First-principles data

According to r²SCAN+rVV10, the reaction In(CH3)3(g) → In(CH3)2* + CH3* (dissociative adsorption; the two halves go to the two atoms of one dimer) at whichever two nearby dimer atoms give the lowest path (bare Si and bare Si) on (2×1) Si(001) at zero adsorbate coverage (2.36 nm² cell) (remark: not checked against measurements) has an initial-state adsorption energy ΔE_ads (negative if energetically favourable) of -0.95 eV.
At the optB88-vdW//rev-vdW-DF2 level, the reaction Co(tmeda)Cl2(g) + SiH4(g) → Co(s) + CH3N(CH3)CHCHN(CH3)CH3(g) + SiCl2(g) + 3 H2(g) (tmeda: tetramethylethylenediamine) (remark: this method missed its lab check, putting depositions too far uphill) shows a ΔE_el for the reaction of 1.67 eV, a ΔG at 200 °C with each gas at 1 bar of -0.68 eV, a ΔG at 300 °C with each gas at 1 bar of -1.09 eV and a ΔG at 400 °C with each gas at 1 bar of -1.50 eV.
According to ωB97M-V/C-PCM//B3LYP-D4, the cleavage of the Si–Si bond in the Si cluster model SiF3-SiH3 by aqueous NH2O⁻ (3 further explicit waters, etchant at 1 mol/L, associative path) (remark: this method missed its lab check) has a ΔG of the reactant complex vs. separated reactants (25 °C) of 39.6 kJ/mol, a ΔG for forming the first intermediate, an adduct, from the separate reactants at 25 °C of -36.9 kJ/mol, a free energy of the second transition state (Si–O bond formation and hydrogen transfer) with respect to the isolated reactants at 25 °C of -20.0 kJ/mol, a ΔG of the second intermediate vs. separated reactants (adduct, 25 °C) of -69.0 kJ/mol, a TS3 free energy vs. free reactants (Si-N bond rupture, 25 °C) of -54.6 kJ/mol and a Gibbs energy of the third reaction intermediate (adduct) minus the summed Gibbs energies of the individual reactants at 25 °C of -90.2 kJ/mol.
According to r²SCAN, an In atom (bonded to 5 O; 3.48 Å from the defect) at an O vacancy holding one H (charge -1; as H on metal; the missing O was bonded to 3 In and 1 Zn; nearest metals In at 2.1 Å, In at 2.1 Å, Zn at 2.2 Å, In at 2.6 Å and Zn at 3.7 Å) in amorphous In-Ga-Zn oxide (In:Ga:Zn = 10:1:1) (remark: such values missed their lab check, which had only other elements; a learned potential made the glass; it may ionize in a larger cell; metals trap two of the electrons, and in HSE06 such forms are almost never as stable as charge +1) has an indium-115 quadrupolar coupling C_Q of -166 MHz and a quadrupolar asymmetry parameter η_Q of 0.85.
According to r²SCAN, an O atom (bonded to 3 In and 1 Zn; to 2 In and 2 Zn without the defect; 3.85 Å from the defect) at interstitial H (charge -1; as H on metal; nearest metals Zn at 1.7 Å, Zn at 1.8 Å, Zn at 1.9 Å, Ga at 3.5 Å and In at 3.5 Å) in amorphous In-Ga-Zn oxide (In:Ga:Zn = 2:1:3) (remark: such values missed their lab check; a learned potential made the glass; usually not the lowest form at this charge; includes a lasting rearrangement of the glass) has a ¹⁷O NMR quadrupolar coupling parameter C_Q of -2.51 MHz and a quadrupolar asymmetry parameter η_Q of 0.46.
At the PBEsol level, the band of the antisymmetric Si-N stretch of NH bonded to two Si (one mode per cell) at the reacting site after the step Mo(CO)6 → Mo(CO)5* + CO on β-Si3N4(0001) surface terminated with 6.0 NH2 and 6.0 NH per nm² (1.5 nm² cell) (remark: not checked against measurements; the product may have lower forms; less sure, as it couples to atoms that were held) shows an absolute IR intensity A per cell (E-field perpendicular to the surface) of 1.1 km/mol.
At the ωB97M-V//r²SCAN+rVV10 level, the ligand transfer F* + BCl3 → Cl* + BFCl2, which hands Cl to a top Zn atom (originally bonded to 4 F and 1 O; already with 1 Cl in place of as many F) on fluorinated hexagonal wurtzite (P6_3mc) ZnO(10-10) with 11.9 F/nm² (1.34 nm² cell) (remark: r2SCAN+rVV10 missed its lab check on barriers; a barrierless path may exist; a more strongly bound state lies off this path; the saddle covers only part of the step; the surface is metastable, as it has a lower form) shows a maximum energy climb along the path through desorption, from any state to a later one of 0.46 eV.
According to BEEF-vdW on rev-vdW-DF2 geometries, an ordered monolayer of the carboxylic acid C13H10O2 (R-COOH → RCOO* + ½ H2, R = biphenyl-4-yl) on bare Au(111) (3.92 molecules per nm², 2 per cell) (remark: not checked against measurements; without the herringbone reconstruction) has an average reaction energy per adsorbate (uncoated surface and gas as reference, negative = favourable) of 0.09 eV and a bare-surface work function Φ_0 of 5.39 eV.
At the rev-vdW-DF2 level, the band of the Mo-O stretch of O bonded to Mo (the higher in wavenumber of 2 such; one mode per cell) at the reacting site after the step S-H* + MoO2Cl2 → S-MoO2Cl* + HCl on Ge(100)-(2×1), with one SH and one H on each dimer, and every SH on the same side of the row (1.3 nm² cell) (remark: not checked against measurements; the product may have lower forms) shows an absolute IR intensity A per cell (E-field perpendicular to the surface) of 39 km/mol.
According to r²SCAN, the S-doped (21-31) twin boundary in hcp Ru (interstitial, 3.21 solute atoms per nm²) has a nearest-neighbor S-Ru distance (shortest) of 2.21 Å, a Bader charge on the sulfur solute of -0.59 e and an extra boundary-normal displacement of the grains compared with the clean boundary (positive = expansion) of 0.31 Å.
According to r²SCAN ΔSCF, an O atom (neighbours Ga at 1.86 Å (which has 4 O), Ga at 1.92 Å (5 O), Zn at 1.97 Å (5 O), Zn at 2.16 Å (3 O); 3.04 Å from the defect) at an O vacancy with one H 2.0 Å away (charge -1; as H on metal; the missing O was bonded to 2 Ga and 2 Zn; the metals nearest to the vacant site are Ga at 1.5 Å, Zn at 1.6 Å, Ga at 2.0 Å, Zn at 2.7 Å and Zn at 2.8 Å) in Ga-Zn-O in the amorphous phase (Ga:Zn at. ratio 2:1) (remark: not checked against measurements; a learned potential made the glass; metals trap two of the electrons; without the cell's charged background, about 0.2 eV higher per unit of positive charge) has an O 1s binding energy relative to the average for oxygen in the defect-free film of -0.19 eV.
According to r²SCAN ΔSCF on r²SCAN+rVV10 geometries, a surface Ga atom (bonded to 3 O, and to C of the adsorbate; 0.1 Å above the adsorbate-free surface's top heavy atom; one of 2 alike) beside reacted AlMe3 (split into C2H6Al (on Ga and O) and CH3 (on Ga)) on clean β-Ga2O3(010) surface (coverage 0.73 per nm²) (remark: its lab check passed, but had no case like this; the surface is metastable, as it has a lower form; its calibration, in a metal, may not carry over; other products may be lower) has a Ga 2p3/2 core-level binding energy (CLBE, from the surface's pre-adsorption vacuum level, aligned to one measured peak) of 1122.86 eV.
According to transition-state theory on r²SCAN+rVV10, the etch step (*N)(*O)2Si(NH2) + HF(g) + NH3(g) → (*O)2SiF(NH2) + *NH + NH3(g) (HF breaking the Si-N back bond, with NH3 as the proton's relay) on amorphous Si2N2O with 1.7 × 10¹⁴ NH2/cm², 3.4 × 10¹⁴ OH/cm² and 3.4 × 10¹⁴ NH/cm² (at the Si that starts bonded to O at 1.63, O at 1.64, N at 1.71 and N at 1.72 Å, whose 1.72 Å bond breaks, 1.18 nm² cell) (remark: this method missed its lab check on barriers; a higher saddle may lie on the way; a proton is already shared or passed in the adsorbed state; its edge-sharing tetrahedra may be unusually reactive; one patch of a glass that a learned potential made; one site of one small amorphous model; other bonds change too; the surface is metastable, as it has a lower form) has a base-10 logarithm of the first-order rate constant in s⁻¹ for reaction of the adsorbed reactant at 25 °C of -7.5, a base-10 logarithm of the first-order rate constant in s⁻¹ for reaction of the adsorbed reactant at 250 °C of 1.5 and a base-10 logarithm of the first-order rate constant in s⁻¹ for reaction of the adsorbed reactant at 600 °C of 6.4.
At the r²SCAN level, vacancy-mediated Pt diffusion in niobium disilicide (space group P6222, No. 180) (on Si's site, paired with a vacancy of Si) shows a QTAIM (Bader) net atomic charge of Pt at the saddle point of -1.38 e, a local magnetic moment on Pt in the transition state of 0 μ_B, a relaxation volume ΔV_rel at the transition state of 6.0 Å^3, a closest Pt-Si contact in the saddle-point configuration of 2.47 Å and a closest Pt-Nb contact in the saddle-point configuration of 2.68 Å.
At the r²SCAN+rVV10 level, the etch step (*O)3Si(OH) + H2O(g) → (*O)2Si(OH)2 + *OH (H2O breaking the Si-O back bond) on low quartz SiO2(10-10) with 7.6 vicinal silanols per square nanometre (1.31 nm² cell) shows a product Si-O bond length (new bond) of 1.63 Å and a product O-H bond length (new bond) of 0.97 Å.
According to PBE0-D3(BJ) on r²SCAN+rVV10 geometries, the reaction C=C + HBr → C(Br)-CH of one molecule with one C=C bond in C96H54 model of a-C:H at 36 at% H (at one 1.34 Å bond picked for a low transition state, with the attacked C bonded to 3 C, and the double bond's other C to 1 H and 2 C at angles of 119° and 126° to the bond) (remark: the same calculation in r2SCAN+rVV10 missed its lab check on reaction energies; the glass is a bond-switching model) has a Δ_rE relative to the infinitely separated molecule and glass, negative if exoergic of -0.61 eV.
According to LDA, a bilayer of ZrSSe (S-Zr-Se from the bottom) in AbC BcA stacking (sites lettered from the bottom, anions in capitals) (remark: not checked against measurements) has a relative energy with respect to AbC AbC stacking of 44.72 meV per unit cell, a spacing of the atomic planes bounding the van der Waals gap of 2.995 Å, a Δφ (electrostatic potential in vacuum, above minus below) of -175.3 mV, an interlayer shear phonon frequency with the layers treated as rigid of 8.4 cm-1 and an ω_LBM (rigid layers) of 34.6 cm-1.
According to r²SCAN-D4//ωB97X-D3(BJ), the gas-phase dissociative electron attachment e⁻ + As(NEtMe)2(OH) → As(NEtMe)(OH) + NEtMe⁻ (remark: not checked against measurements) has a 0 K thermochemical threshold energy of 1.79 eV.
According to r²SCAN, a Ga atom (bonded to 4 O; 2.57 Å from the defect) at an O vacancy holding two H (charge 0; as two H on metals; the missing O was bonded to 3 Ga; nearest metals Ga at 1.9 Å, Ga at 2.3 Å, Ga at 2.4 Å, Ga at 2.9 Å and Ga at 3.0 Å) in In-Ga-O in the amorphous phase (In:Ga at. ratio 1:2) (remark: not checked against measurements; a learned potential made the glass; with the core hole its sign may differ) has a Ga 1s binding energy shift in the initial-state approximation, relative to the Ga mean in the pristine film of -0.53 eV and an initial-state ΔBE(Ga 1s) vs. the same atom without the defect of -0.33 eV.
At the r²SCAN+rVV10 level, a surface O atom (bonded to H and Ta, and to Hf of the adsorbate; 0.9 Å below the adsorbate-free surface's top heavy atom) beside the adsorbed product of the step O-H* + O-Hf(NEtMe)3* → (O)2Hf(NEtMe)2* + HNEtMe (earlier: Hf(NEtMe)4 binds at O-H and loses NEtMe as HNEtMe) on amorphous Ta2O5 with 4.7 OH per nm² (coverage 0.79 per nm²) (remark: one small patch, and a learned potential made the glass; the surface is metastable, as it has a lower form; the product may have lower forms) shows a bond distance R(O–H) of 0.96 Å, a bond distance R(O–Ta) of 2.10 Å and an O(surface)-Hf(adsorbate) bond distance of 2.14 Å.
At the r²SCAN level, an O atom (bonded to 2 In and 1 Ga at 1.80 to 2.10 Å) in amorphous In-Ga oxide (In:Ga = 1:1) (defect-free, quenched sample 6) (remark: such values missed their lab check; a learned potential made the glass) shows a ¹⁷O NMR quadrupolar coupling parameter C_Q of 3.76 MHz and a quadrupolar asymmetry parameter η_Q of 0.39.
According to DD-RSH-CAM, a Ni-for-Zn substitution in ordered inverse spinel zinc orthostannate (space group P4122, No. 91) (on the 4a site with 6 O neighbours at a mean 2.13 Å) (remark: a further charge may be stable; this method missed its lab check) has a highest stable defect charge state of 2 e and a q_min (lowest stable charge state) of 0.00 e.
According to HSE06 ΔSCF, a Si atom (bonded to 4 Si at 2.43 to 2.51 Å; 1.8 Å from the defect's centre; 3.4 Å into the Si from the interface) at a Si vacancy with added H (charge 0; spin moment 1 μB; 3.0 Å into the Si from the interface) in a stack of SiO2 on Si(001) (model 3) (remark: atoms' shifts narrowly missed their lab check; one small model of the interface; the mean of any spin-split line; atoms move off their sites; the frozen core made Si's shifts 12% too large in test molecules) has a Si 2p core-level shift relative to the mean binding energy inside defect-free Si of 0.25 eV.
According to RPBE + Boltzmann transport, Ni2AuSn4 (space group R-3m, No. 166) (remark: the same calculation in r2SCAN missed its lab check) has a phonon-limited electrical resistivity along a at 295 K of 10.9 μΩ·cm, an electrical resistivity due to phonon scattering at 295 K, current along c of 23.1 μΩ·cm and a direction-averaged phonon-limited resistivity at 295 K of 13.2 μΩ·cm.
According to RPBE//rev-vdW-DF2, the reaction Cu(acac)* + H* → Cu* + Hacac* on Al/Cu-terminated θ-CuAl2(101) (Hacac: acetylacetone (enol), acac: acetylacetonate) (remark: this method puts whole depositions too far uphill) has a surface reaction energy ΔE, each adsorbate in its own cell of 1.11 eV.
According to HISS, a Sc-for-La substitution in A-type lanthanum oxide (net spin 1 μB at charge +1 and 0 μB at charge 0) (remark: such values missed their lab check) has a PL FWHM (0 K, electron capture, initial charge +1) of 0.48 eV.
At the HISS level, the nitrogen vacancy with an added fluorine atom near the interface of SiO2 deposited on the polar faces of GaN (1.3 Å into the GaN from interface 1, the Ga face, (0001), of GaN against SiO2) (remark: one site in one model; the defect moves or rebonds away from this site; includes a wider rearrangement of the stack; a lower state of another sort isn't counted; its rebonding leaves an atom further out short of a bond; not checked against measurements) shows a binding energy relative to an isolated F atom (positive if bound) with the Fermi level at the valence band maximum of GaN of 2.11 eV and an energy released on binding a free F atom with the Fermi level in the middle of the GaN band gap of 4.14 eV.
According to r²SCAN, S migration by the interstitial mechanism in Ti5Si3 (space group P63/mcm) (at the highest saddle for diffusion along [001], S next to 3 Ti) has an energy ħω of the lower of the two S modes transverse to the diffusion path (frozen lattice) of 51 meV and a ħω of S (stiffer of two modes perpendicular to the path, fixed host) of 51 meV.
At the r²SCAN level, an O atom (bonded to 1 Ga and 3 Zn; 3.49 Å from the defect) at an O vacancy holding one H (charge -1; as H on metal; the missing O was bonded to 1 Ga and 3 Zn; nearest metals Zn at 1.6 Å, Zn at 2.2 Å, Zn at 2.2 Å, Ga at 2.3 Å and Zn at 3.3 Å) in Ga-Zn-O in the amorphous phase (Ga:Zn at. ratio 1:5) (remark: such values missed their lab check; a learned potential made the glass; it may ionize in a larger cell; metals trap two of the electrons, and in HSE06 such forms are almost never as stable as charge +1; the sign means little, as η is near 1) shows a ¹⁷O NMR quadrupolar coupling parameter C_Q of 2.12 MHz and a quadrupolar asymmetry parameter η_Q of 0.99.
According to r²SCAN, near-interfacial nitrogen vacancy in the Si3N4/Si(111) system (0.8 Å into the amorphous Si3N4 from interface 1, at a site bonded to 3 Si, Fermi level at the VBM of Si, against N2 molecules) (remark: one site in one model; not checked against measurements) has an E_form(q = +1) of 2.79 eV, an E_form(q = 0) of 3.75 eV and an E_form(q = -1) of 4.50 eV.
At the HSE06 level, oxygen interstitial close to the amorphous Al2O3/amorphous In3GaZn2O8 interface (1.3 Å into the amorphous Al2O3 from interface 1, bonded to 2 O at charge +2, bonded to 3 Al at charge -2, Fermi level at the VBM of amorphous In3GaZn2O8, against O2 molecules) (remark: one site in one model; the defect moves or rebonds away from this site; its depth differs with its charge; not checked against measurements) shows an E_form(q = -1) of 3.70 eV and an E_form(q = -2) of 5.06 eV.
At the LAK with a full core hole on r²SCAN geometries level, an O atom (of a hydroxyl; neighbours In at 2.06 Å (which has 5 O), In at 2.10 Å (6 O); H at 0.988 Å; 0.99 Å from the defect) at interstitial H (charge +1; as a hydroxyl; nearest metals In at 2.6 Å, In at 2.6 Å, Ga at 2.8 Å, Zn at 3.1 Å and In at 3.1 Å) in reduced-density amorphous InGaZnO4 (ρ = 5.53 g cm⁻³) (1 eV broadening, energy scale calibrated to ZnO's measured peak) (remark: not checked against measurements; a learned potential made the glass; includes a lasting rearrangement of the glass) shows a X-ray absorption cross-section σ at O K-edge peak 1 of 5 of 0.79 Mb, a cross section at the 2nd of 5 maxima in the O K-edge NEXAFS of 1.10 Mb, an O K-edge absorption cross section at the 3rd of 5 peaks of 1.06 Mb, an absolute height of the 4th of 5 oxygen K-edge XAS peaks of 0.45 Mb and an absolute height of the 5th of 5 oxygen K-edge XAS peaks of 0.39 Mb.